Computed values

Calculations on C28H26N4NiS4 (space group P-1) with r2SCAN+rVV10 shifted to the HSE06 gap yield a 589 nm refractive index along an indicatrix axis inclined at 43° to b of 1.73, a refractive index at 589 nm in a direction 51° from the a axis of 1.85 and a refractive index at 589 nm in a direction 39° from the a axis of 2.09.

With r2SCAN+U, we obtain for Cu3MgFe4O12 (space group Im-3) a plasma frequency ωp of 1.01 eV, an RMS Fermi velocity of 2.22 ×10⁵ m/s, a ρ0λ product of 109 ×10⁻¹⁶ Ω m² and a transport spin polarization of 100 %.

With r2SCAN meta-GGA, we obtain for Sc2ZrNiIr2Al3 (space group Amm2) a reflectivity (450 nm) of 56 %, a reflectivity (550 nm) of 54 %, a reflectivity (633 nm) of 53 % and a reflectivity (650 nm) of 53 %.

Calculations on Fe2HgRbCl8 (space group C2/m) with r2SCAN+U+rVV10 shifted to the HSE06 gap yield a static index of refraction (electronic only) of 2.09, an optical dielectric constant of 4.38, an index of refraction n for 589 nm light of 1.31, a static electronic birefringence of 0.209, a refractive-index anisotropy at 589 nm of 1.032 and a direct-transition absorption onset at α = 1 × 10⁴ cm⁻¹ of 1.39 eV.

With r2SCAN meta-GGA, we obtain for Ni9Mg2Ca (space group R-3m) a saturation magnetization of 0.29 T and a spin polarization at the Fermi level of -50 %.

Calculations on Zn5Pd4Ta (space group P4/mmm) with r2SCAN meta-GGA yield a Ta 5d electron count per atom (filled states) of 4.5, a normalized first moment of the occupied Ta 5d projected density of states about EF of -2.08 eV, a Pd 4d electron count per atom (filled states) of 9.6, a normalized first moment of the occupied Pd 4d projected density of states about EF of -3.33 eV, a Zn 3d electron count per atom (filled states) of 10 and a normalized first moment of the occupied Zn 3d projected density of states about EF of -7.45 eV.

Calculations on vanadium(IV) telluride (space group C2/m) with r2SCAN+rVV10 yield an elastic constant C44 of 26.6 GPa, an elastic constant C55 of 15.2 GPa, an elastic constant C66 of 29.1 GPa, an elastic constant C15 of -2.4 GPa, an elastic constant C25 of -5.8 GPa and an elastic constant C35 of -12.3 GPa.

With r2SCAN meta-GGA, we obtain for BiB3F12 (space group P63/m) a G of 13.7 GPa, a Young's modulus of 35.3 GPa, a Poisson's coefficient ν of 0.28, a calculated density of 3.91 g cm⁻³, a K of 23.8 GPa and an elastic anisotropy (universal index) of 1.9.

Calculations on Zn6MgCa2 (space group P-3m1) with r2SCAN meta-GGA yield a V/N of 19.6 Å³ per atom.

With r2SCAN meta-GGA, we obtain for CsBiSe2O8 (space group R-3) an average atomic basin volume of cesium from Bader analysis of 37.3 Å3, an average atomic basin volume of bismuth from Bader analysis of 17.9 Å3, an average atomic basin volume of selenium from Bader analysis of 8.7 Å3 and an average atomic basin volume of oxygen from Bader analysis of 17.9 Å3.

Calculations on C16H16N4O4 (space group P-1) with r2SCAN+rVV10 yield an elastic constant C44 of 21.5 GPa, an elastic constant C55 of 28.6 GPa, an elastic constant C66 of 37.0 GPa, an elastic constant C14 of 23.9 GPa, an elastic constant C15 of 40.0 GPa and an elastic constant C16 of 44.6 GPa.

With r2SCAN meta-GGA, we obtain for GdCoOsSi2 (space group I-4m2) a mean Bader charge on gadolinium atoms of 1.63 e, a mean Bader charge on cobalt atoms of -0.36 e, a mean Bader charge on osmium atoms of -2.04 e and a mean Bader charge on silicon atoms of 0.38 e.

With r2SCAN meta-GGA, we obtain for Sr2Mg6Zn3 (space group P-62m) an ε″ (interband, 0.5 eV) of 94, an ε″ (interband, 0.75 eV) of 50, an ε″ (interband, 1 eV) of 46, an ε″ (interband, 1.25 eV) of 25, an ε″ (interband, 1.5 eV) of 15 and an ε″ (interband, 2 eV) of 5.7.

Calculations on AgCoCl4 (space group P2/c) with HSE06 hybrid DFT yield a calculated direct gap Eg^dir of 1.33 eV.

With r2SCAN meta-GGA, we obtain for W4GaS8 (space group F-43m) a nearest-neighbour bond length d(Ga–S) of 2.29 Å and a nearest-neighbour bond length d(W–S) of 2.35 Å.

With r2SCAN meta-GGA, we obtain for AlPt6Cr (space group P4/mmm) a saturation magnetization of 0.30 T and a spin polarization at the Fermi level of 41 %.

With r2SCAN meta-GGA, we obtain for Na3B5O9·H2O (space group Pca21) an elastic constant C11 of 161 GPa, an elastic constant C12 of 39.1 GPa, an elastic constant C13 of 29.6 GPa, an elastic constant C22 of 108 GPa, an elastic constant C23 of 69.6 GPa and an elastic constant C33 of 108 GPa.

With r2SCAN+rVV10, we obtain for SbN2Te2 (space group C2/m) an average atomic basin volume of antimony from Bader analysis of 23.0 Å3, an average atomic basin volume of nitrogen from Bader analysis of 19.2 Å3 and an average atomic basin volume of tellurium from Bader analysis of 41.7 Å3.

With r2SCAN meta-GGA, we obtain for CuRh3Sc4 (space group P4/mmm) a nearest-neighbour bond length d(Sc–Rh) of 2.78 Å and a nearest-neighbour bond length d(Sc–Cu) of 2.81 Å.

Calculations on UPbTlBr6 (space group P-31c) with r2SCAN+U yield a site-projected magnetic moment of U of 2.79 μB.

Calculations on RaNH (space group I4mm) with r2SCAN meta-GGA yield a calculated minimum vertical band gap in the presence of SOC of 1.76 eV.

With r2SCAN meta-GGA, we obtain for RhCo3S6 (space group R-3) an E_form of -0.49 eV per atom.

Calculations on UScRa2O6 (space group Fm-3m) with HSE06 hybrid DFT yield a calculated direct gap Eg^dir of 4.05 eV.

With r2SCAN meta-GGA, we obtain for La5Ni2Ag (space group I4/mcm) a site-projected magnetic moment of Ni of 0.10 μB and a site-projected magnetic moment of Ag of 0.05 μB.